Calculated properties

* ordered Ba0.25Sr0.75Al2 (#156), in the unit cell of BaCa3Al8: rev-vdW-DF2 theoretical band gap 0.00 eV
* Mg3Sc4Ir (#123): HSE theoretical band gap 0.00 eV
* ordered Hg0.75Zn0.25S (#38), under 2 GPa: HSE theoretical band gap 0.95 eV
* Rb3AgTe (#176): HSE theoretical band gap 0.00 eV
* Cd3HgSn4S4 (#8), uniaxially strained by +2% along [001]: HSE theoretical band gap 0.00 eV
* zinc monoxide (#160): HISS+SOC theoretical band gap 3.41 eV; vs measured: ZnO (wurtzite, P63mc): band gap = 3.2 eV
* NiRh2Ga3 (#123): GGA-PBEsol theoretical band gap 0.00 eV
* Mg4IrAgSn2 (P-6m2): optB88-vdW theoretical band gap 0.00 eV